α-quartz SiO₂(101̄0) with 7.6 vicinal OH/nm², Cl atom (bonded to Hf; 2.3 Å above the adsorbate-free surface's top heavy atom; one of 3 alike) of intact adsorbed HfCl4, areal coverage of 0.76 per square nanometer; PBEsol ΔSCF on r2SCAN+rVV10 geometries (remark: not checked against measurements); Cl 2p3/2 binding energy shift relative to Cl bonded to Hf in gas-phase HfCl₄: -1.19 eV